Computed values

compound  symmetry  case  theory  remark  result
Ga3Al2PAs4  P1  neutral Al vacancy (next to 4 As), 30-atom cell, from the pure elements  GGA-PBEsol  doubtful  E$_f$ 3.65 eV
tetragonal BaCoSi(1 0 0) surface  P4/nmm, No. 129  5.8 Å slab  r²SCAN  -  avg. NN distance r$_{NN}$ 2.517 Å; height difference between the highest and lowest nuclei in the film 5.151 Å; minimum atomic pair distance r$_{min}$ 2.213 Å
ordered W$_{0.5}$Mo$_{0.5}$Te$_2$  -  tantalum-on-tungsten substitution in a sheet, 1 in every 6 substituted  PET-OMat-S (machine-learned potential)  -  ΔE$_{sub}$ -0.88 eV
rhombohedral Hg$_2$MgS$_4$Zn(11$\bar{2}$0) surface  R3m, No. 160  10.1 Å slab  GGA-PBEsol  -  γ$_{surf}$ 0.35 J m⁻²
rhombohedral AsB$_3$N$_2$  R32, No. 155  -  PET-OMat-S+D3(BJ) (machine-learned potential)  -  E$_f$ -0.53 eV per atom
tetragonal CuIr$_4$(1 0 1) surface  I4/m, No. 87  9.6 Å slab  HSE  doubtful: it includes the strain energy of another functional's geometry  γ$_{surf}$ 3.00 J m⁻²
hexagonal Cu$_2$InMg(11$\bar{2}$0) surface  P6$_3$/mmc, No. 194  10.9 Å slab  r²SCAN  -  γ$_{surf}$ 1.15 J m⁻²
CaZn2TeO6  R3  -  HSE  -  calculated maximum gap around the Fermi energy 4.012 eV; calculated highest occupied to lowest unoccupied eigenvalue gap 4.012 eV
monoclinic SSe$_4$TeY$_4$  Cm, No. 8  -  DFT-LDA  -  conduction-band effective mass 0.32 m_e
orthorhombic CoGe$_2$IrSr  F222, No. 22  -  GGA-PBEsol  -  density of states within about 0.4 eV of the Fermi energy 0.437 states/eV per atom
tetragonal NbRu$_4$Ti$_3$(1 1 0) surface  P4/mmm, No. 123  4.3 Å slab  PET-MAD-S 1.6 (machine-learned potential)  -  γ$_{surf}$ 2.46 J m⁻²
L12 AuCu3  Pm-3m  -  GAM  -  density of states within about 0.4 eV of the Fermi energy 0.303 states/eV per atom
CsCuF3  P4/mbm  (101) surface, 6.7 Å film  r2SCAN+D3(BJ)  doubtful: it includes the strain energy of another functional's geometry  γ$_{surf}$ 0.45 J m⁻²
orthorhombic CoNiSi$_4$(1 0 0) surface  Pmmn, No. 59  5.6 Å slab  r²SCAN  -  electron work function 4.98 eV
orthorhombic Cd$_3$HgSe$_2$Te$_2$  Cmm2, No. 35  -  r²SCAN  -  calculated maximum gap around the Fermi energy 0.511 eV; calculated highest occupied to lowest unoccupied eigenvalue gap 0.511 eV
LaIr4Ge6  I-42m  (001) surface, 8.9 Å film  GGA-PBEsol  -  γ$_{surf}$ 1.27 J m⁻²